Calculated properties

With r2SCAN+DMFT at 600 K with no U on the anions and a fixed double counting, we obtain for Fe1 Mn2 N1 Zn1 (#123) a light transmittance τv (metal film, thickness 10 nm, DMFT) of 29 %, a band gap in the paramagnetic state (DMFT optics) of 0.0 eV, an optical spectral weight ratio SW_DMFT/SW_band (0.5 eV cutoff) of 69 %, a DMFT-calculated linear absorption coefficient for 5000 nm light of 22.3 per μm, a 5000 nm optical reflectivity within DMFT of 80 % and a share of incident solar energy absorbed by a flat surface in DMFT of 45.2 %.